Simulation summary

Formula & Space group & System & Method & Remark & Result \\
\hline
SiCl3CH2CHCH2* on Si-terminated CoSi2(111) & - & - & rev-vdW-DF2 & this method missed its lab check & adsorption energy ΔE_ads (exothermic negative) -0.66 eV; formation energy w.r.t. CH4(g) + SiH4(g) + HCl(g) + H2(g) -0.23 eV \\
amorphous Ta2O5 surface bearing 4.7 OH groups per nm² & - & reaction O-H* + AlEt3 → O-AlEt2* + C2H6 (first ligand exchange), 1.27 nm² cell & HSE06-D3(BJ)//r2SCAN+rVV10 & not checked against measurements; includes a rearrangement after desorption; one patch of a glass that a learned potential made & product desorption energy -0.60 eV \\
reaction Ru(Me-amd)2(CO)* → Ru(Me-amd)(CO)* + Me-amd* on Ru(10-15) & - & Me-amd: N,N'-dimethylacetamidinate & rev-vdW-DF2 & this method missed its lab check; the barrier may be too low, as DFT didn't follow the whole path & energy barrier for the surface reaction from the adsorbed initial state 0.02 eV \\
gaseous TiCl4(SMe2)⁺ & - & doublet, in loosely held pieces, cation of: tetrachloro(dimethyl sulfide)titanium & ωB97X-D3(BJ) & - & shortest Ti–Cl interatomic distance 2.127 Å; Ti–S distance 4.018 Å \\
SiH3Br* on W(110) & - & - & rev-vdW-DF2 & some starts fell apart, so it may be short-lived & shortest Si-W distance (adsorbate Si, surface W) 2.51 Å; shortest H-W distance (adsorbate H, surface W) 1.82 Å; maximum Si-H bond length within the adsorbate 1.75 Å; Si-Br bond length of the adsorbed species 2.23 Å \\
substitutional Na on the Ru site in amorphous Ru50Ta50 & - & mean over sites & RPBE on r2SCAN geometries & not checked against measurements; a learned potential made the glass; only 1 site gave a value; sites were chosen for an easy hop of the host's atom & attractive interaction energy with a neighbouring Ru vacancy (negative if repulsive) 0.31 eV; vacancy-mediated migration barrier into an adjacent Ru vacancy 0.14 eV \\
O vacancy near the amorphous HfO2/amorphous InGa3Zn2O8 interface & - & 1.0 Å into the amorphous HfO2 from interface 1, total charge 0, reaction: the O vacancy + H2 → 2 H on its cations & HISS & one path at one site in one model; the H2 is bound to the site; an end point may not be fully relaxed; more than one step, with one saddle converged; the path dips below its end; not checked against measurements & reverse reaction barrier 1.79 eV \\
gas-phase reaction Hf(NMe2)4 → HfH(NMe2)3 + MeN=CH2 & - & - & PBE0-D3(BJ) & not checked against measurements & reaction enthalpy at 298 K 198.2 kJ/mol; entropy of reaction at 298 K and 1 bar 159 J/(mol K) \\
the gas-phase dissociative electron attachment e⁻ + Te(OEt)2 → Te(OEt) + OEt⁻ & - & - & ωB97M-V//ωB97X-D3(BJ) & not checked against measurements & thermochemical onset at 0 K 0.75 eV \\
Mo(HF)(NH)F5* → Mo(NH)F5* + HF* on the Mo/N-terminated β-Mo2N(001) surface & - & - & harmonic transition-state theory on r2SCAN+rVV10//rev-vdW-DF2 & the same calculation in rev-vdW-DF2 missed its lab check on barriers; a bond is so stretched that an adsorbate may be little more than its pieces; may include the slab's own magnetism; only an estimate, as no saddle converged & log10 of the forward rate constant in s⁻¹ at 200 °C 11.4; log10 of the forward rate constant in s⁻¹ at 300 °C 11.5; log10 of the forward rate constant in s⁻¹ at 400 °C 11.7 \\
free-standing HfO2 slab (parent phase: non-polar orthorhombic Pbcn, orientation: (010), cation layers: 4) & - & indexed on a 4.9 × 5.7 × 5.2 Å cell, bare & HSE06 on r2SCAN+rVV10 geometries & not checked against measurements; the k-mesh can miss a band edge & electron affinity (EA) based on the bulk conduction band edge, averaged over the top and bottom surfaces 2.12 eV \\
amorphous In-Ga mixed oxide with a molar In-to-Ga ratio of 3:1 & - & Ga atom (bonded to 4 O; 3.16 Å from the defect) at an O vacancy holding one H (charge +1; as H on metal; the missing O was bonded to 3 In and 1 Ga; nearest metals In at 2.1 Å, In at 2.4 Å, In at 2.5 Å, Ga at 3.2 Å and Ga at 3.4 Å) & HSE06 on r2SCAN geometries & such values missed their lab check; a learned potential made the glass; includes a lasting rearrangement of the glass; the sign means little, as η is near 1 & nuclear quadrupole coupling constant C_Q of ⁷¹Ga -15.4 MHz \\
ferroelectric Pca2_1 ZrO2(001) film sandwiched between Ir(111) electrodes under short-circuit conditions & - & 8 cation planes thick, fcc Ir strained to fit the film, abrupt single-domain model, polarization counted from cubic fluorite & TASK on r2SCAN+rVV10 geometries & not checked against measurements; the electrode is strained by up to 6.2% & electric field across the film thickness (negative when opposing the polarisation) -1.7 MV/cm \\
amorphous indium gallium zinc oxide with an atomic ratio of In:Ga:Zn = 1:3:2 & - & Ga atom (bonded to 4 O; 2.47 Å from the defect) at an O vacancy holding one H (charge -1; as H on metal; the missing O was bonded to 1 In, 1 Ga and 1 Zn; nearest metals Zn at 1.8 Å, In at 2.3 Å, Ga at 2.8 Å, Zn at 3.2 Å and Ga at 3.5 Å) & LAK on r2SCAN geometries & such values missed their lab check; a learned potential made the glass; metals trap two of the electrons, and in HSE06 such forms are almost never as stable as charge +1; includes a lasting rearrangement of the glass & nuclear quadrupole coupling constant C_Q of ⁷¹Ga 21.0 MHz \\
rock salt-type AlN:Mg,Ti (12.5% Mg, 12.5% Ti, relative to all cations) & - & stress-free, one quasi-random Al36Mg6Ti6N48 cell & HSE06 on r2SCAN+rVV10 geometries & this method missed its lab check & theoretical band gap E_g (counting any defect levels) 2.26 eV \\
SrPb3 & Pm-3m & r2SCAN structure & DFT-r2SCAN & the lattice has imaginary phonons at 295 K in one or more functionals & mean Fermi velocity v_F 9.70 ×10⁵ m/s \\
zincblende indium phosphide & - & interstitial P, charge +2, spin 1/2, about C3v symmetry, nucleus: In with 5 P at 2.50 to 2.91 Å, 2.91 Å from the atom with the most spin, mean of 3 alike & r2SCAN on HSE06 geometries & this charge is never the stable one & ∫(ρ↑ − ρ↓) dV over the atom's Voronoi cell 0.009 electrons \\
amorphous indium gallium zinc oxide with an atomic ratio of In:Ga:Zn = 5:1:6 & - & O atom (bonded to 2 In and 2 Zn at 1.91 to 2.26 Å), defect-free, quenched sample 2 & DFT-r2SCAN & such values missed their lab check; a learned potential made the glass & NQCC C_Q for ¹⁷O 2.97 MHz; electric-field-gradient (EFG) asymmetry η 0.38 \\
amorphous In-Ga-Zn oxide (In:Ga:Zn = 2:1:2) & - & Zn atom (bonded to 4 O; 2.86 Å from the defect) at interstitial H (charge -1; as a hydroxyl; nearest metals Zn at 2.6 Å, In at 2.7 Å, In at 2.7 Å, Zn at 2.9 Å and In at 2.9 Å) & HSE06 on r2SCAN geometries & such values missed their lab check; a learned potential made the glass; it may ionize in a larger cell; metals trap two of the electrons, and in HSE06 such forms are almost never as stable as charge +1 & ⁶⁷Zn C_Q -23.8 MHz \\
SiH3(NMe2) adsorbed on β-Si3N4(0001) with 6.0 F and 6.0 NH per nm² & - & coverage 0.67 per nm², intact & HSE06-D3//r2SCAN+rVV10 & not checked against measurements & adsorbate binding energy E_b (more negative = stronger binding) -0.57 eV \\
amorphous indium gallium zinc oxide with an atomic ratio of In:Ga:Zn = 1:2:1 & - & O atom (bonded to 2 Ga and 1 Zn; 2.84 Å from the defect) at an O vacancy (charge 0; the missing O was bonded to 1 In, 2 Ga and 1 Zn; nearest metals In at 1.4 Å, Ga at 1.8 Å, Zn at 2.5 Å, Ga at 2.5 Å and Ga at 3.5 Å) & LAK on r2SCAN geometries & such values missed their lab check; a learned potential made the glass & NQCC C_Q for ¹⁷O 4.96 MHz \\
a-Al2O3 with an OH site density of 7.2 sites/nm² & - & reaction O-H* + SiH3(nBu) → O-SiH2(nBu)* + H2 (SiH3(nBu) = butylsilane), 1.11 nm² cell & ωB97M-V//r2SCAN+rVV10 & r2SCAN+rVV10 missed its lab check on barriers; a higher saddle may lie on the way; includes a surface proton's move; one patch of a glass that a learned potential made; the slab has a lower form & activation barrier from the adsorbed state 1.11 eV \\
a-SiO2 (4.1 Si-CH3/nm²) & - & F atom (bonded to Si of the surface) of reacted XeF2 (split into Xe (with no bond to the surface), CH3F (with CH3 from the slab, with no bond to the surface) and F (on Si)), coverage 0.69 per nm² & r2SCAN ΔSCF on r2SCAN+rVV10 geometries & its lab check passed, but had no case like this; one small patch, and a learned potential made the glass; other products may be lower & F 1s core-level binding energy (CLBE, from the surface's pre-adsorption vacuum level, aligned to one measured peak) 691.61 eV \\
gaseous NbOCl3 & - & name: trichlorooxoniobium & r2SCAN-D4//ωB97X-D3(BJ) & not checked against measurements & VIE 11.41 eV; adiabatic ionization potential 11.31 eV; EA_v 1.43 eV; adiabatic electron affinity 2.00 eV; vertical photodetachment energy of the anion 2.41 eV \\
disordered RuO2 adlayer on Ru(0001) with surface OH coverage of 3.8 per nm² (model of native RuOx on Ru) & - & reaction Ru(EtCp)2 → C14H17Ru* + H* (by C-H scission, on the surface's metal atoms; Ru(EtCp)2 = bis(ethylcyclopentadienyl)ruthenium) at a full inhibitor layer of (dimethylamino)trimethylsilane (bound by SiMe3(NMe2) + H* → SiC3H9* + C2H7N; 2.5 per nm²), less one molecule per cell,, 1.57 nm² cell & optB88-vdW//r2SCAN+rVV10 & not checked against measurements; its electronic state is in doubt; one patch of a glass that a learned potential made; other bonds change too & E(adsorbed products) − E(separated reactants) -0.42 eV \\
HfO2:Yb (Pca2₁, 12.5% cation-site substitution, 3.12% of O sites vacant for charge balance) & - & stress-free, one quasi-random Hf28Yb4O62 cell, lowest unconstrained path found for polarization reversal in 32 formula units & HSE06 on r2SCAN+rVV10 geometries & not checked against measurements & ferroelectric switching energy barrier 31.8 meV per formula unit \\
alpha-AlF3 & R-3c & Si on F's site, with the pure elements as reservoirs & rev-vdW-DF2 with HSE06 band edges & not checked against measurements & defect formation energy with E_F halfway between the VBM and CBM 8.79 eV; stable charge state q at midgap E_F 1 e \\
TiN (100), bare & - & reaction NMe3 → C3H8N* + H* (by C-H scission, with the H going to the surface's N; NMe3 = trimethylamine), 1.16 nm² cell & r2SCAN+rVV10 & - & bond distance of the new H-N bond in the final state 1.04 Å \\
bare RuAl(110) & - & Cl atom (in AlCl2; bonded to Al, and to Ru of the surface) of reacted AlCl3 (split into AlCl2 (on Ru) and Cl (on Al and Ru)), coverage 1.00 per nm² & r2SCAN ΔSCF on r2SCAN+rVV10 geometries & its lab check passed, but had no case like this; other products may be lower & Fermi-referenced Cl 2p3/2 XPS binding energy calibrated to a single measured peak 198.69 eV \\
polar orthorhombic (Pca21) HfO2 with La on 6.25% of the cation sites, Si on 3.12% of the cation sites and compensating vacancies on 1.56% of the O sites & - & stress-free, one quasi-random Hf29La2SiO63 cell & DFT-PBEsol & not checked against measurements; a more distorted form of the stress-free polar phase is lower & average high-frequency dielectric constant ε_∞ 5.03 \\
L21 Ni2ScAl & - & r2SCAN structure & LAK + Boltzmann transport with a constant relaxation time & the same calculation in r2SCAN missed its lab check on Hall coefficients for a constant mean free path & ordinary Hall coefficient for ω_cτ ≪ 1 at 295 K (R_H < 0 for electrons) 1.13 ×10⁻¹⁰ m³/C \\
Sc–ligand bond breaking in Sc(CH3C(CH2)CH3)Br2* to produce ScBr2* + CH3C(CH2)CH3* on the Al/Sc-terminated Al3Sc(111) slab & - & - & RPBE//rev-vdW-DF2 & - & energy barrier for the surface reaction from the adsorbed initial state 1.03 eV \\